{"compound": "Ag5Al7", "space_group": "Pm, no. 6", "system": "Au-for-Ag substitution (site 4 of 5), 1 out of 10", "method": "GGA-PBEsol", "mean density of states in a window of roughly ±0.4 eV centred on E_F [states/eV per atom]": 0.315}
{"compound": "Al6PAs3Sb2", "space_group": "P3m1", "system": "neutral P vacancy, 48-atom cell, from the pure elements", "method": "AM05", "remark": "doubtful: it includes the strain energy of another functional's geometry", "defect formation enthalpy ΔH_f [eV]": 3.07}
{"compound": "Zr3AlO", "space_group": "Cmcm, no. 63", "system": "neutral Al monovacancy, supercell size: 30 atoms, reference: pure elements", "method": "r²SCAN", "defect formation enthalpy ΔH_f [eV]": 2.86}
{"compound": "PtPd4Ni4", "space_group": "I4/mmm, no. 139", "system": "(110) surface plane, thickness t = 11.3 Å", "method": "GGA-PBEsol", "net spin moment [μB/atom]": 0.55}
{"compound": "CoPdNi4", "space_group": "P3m1, no. 156", "method": "GGA-PBEsol", "cell length a [Å]": 2.527, "c lattice constant [Å]": 12.20, "D_calc [g cm⁻³]": 9.853, "mean nearest-neighbour distance [Å]": 2.448, "shortest nearest-neighbor distance [Å]": 2.425}
{"compound": "PbO2", "space_group": "Pnma, no. 62", "system": "Sn-for-Pb substitution, 1 out of 8", "method": "r²SCAN", "ΔE_sub [eV]": -2.25}
{"compound": "ScZr3Zn8", "space_group": "P3m1", "system": "neutral Sc-on-Zr antisite (next to 12 Zn and 4 Zr), 36-atom cell, from the pure elements", "method": "r²SCAN", "defect formation enthalpy ΔH_f [eV]": -0.06}
{"compound": "Y4PdAg2Ga", "space_group": "R-3m, no. 166", "system": "Cd-for-Ga substitution, 1 out of 4", "method": "GGA-PBEsol", "mean density of states in a window of roughly ±0.4 eV centred on E_F [states/eV per atom]": 0.704}
{"compound": "CaPb2Br6", "system": "Te-for-Br substitution (next to 3 Pb) in a sheet, 1 out of 18", "method": "LDA", "ionization potential [eV]": 6.44}
{"compound": "Ga3Al2As5", "space_group": "Cm, no. 8", "method": "evGW0@PBEsol", "computed largest E_g near the Fermi energy [eV]": 1.659, "computed energy gap between occupied and unoccupied states [eV]": 1.659, "experiment": "Al0.40Ga0.60As (alloy, F-43m): band gap 1.92 eV (film, 296 K, band-edge photoluminescence peak energy, composition by AES)"}
{"compound": "Cu2ZnSnS4", "space_group": "I-4, no. 82", "system": "Ru-for-Zn substitution, 1 out of 5", "method": "r²SCAN", "cell length a [Å]": 5.433, "c lattice constant [Å]": 10.73, "⟨d_NN⟩ (dopant site, 4-fold coordination) [Å]": 2.313, "relative change in mean atomic volume [%]": -0.106}
{"compound": "V6Au", "space_group": "R-3, no. 148", "system": "(10-10) surface plane, thickness t = 9.7 Å", "method": "HSE", "computed band gap E_g [eV]": 0.00}